DFT results

* In$_2$PSb (space group Pm), cadmium substitutional on indium (CdIn) (site 4 of 6), substitution level 1/12: hybrid DFT (HSE06) calculated energy gap between occupied and unoccupied states 0.000 eV
* In$_2$GaPAs$_2$ (space group Pm), tin substitutional on arsenic (SnAs) (site 4 of 4), substitution level 1/8: hybrid DFT (HSE06) calculated energy gap between occupied and unoccupied states 0.000 eV
* Sn$_5$Ge$_7$Si$_4$ (space group P3m1), lead substitutional on tin (PbSn) (next to 3 Si and 1 Sn), substitution level 1/15: hybrid DFT (HSE06) calculated energy gap between occupied and unoccupied states 0.157 eV
* MgZn$_3$S$_2$Te$_2$ (space group P3m1), neutral vacant magnesium site (VMg) (next to 1 S and 3 Te), 48-atom supercell: DFT (PBEsol) calculated energy gap between occupied and unoccupied states 0.000 eV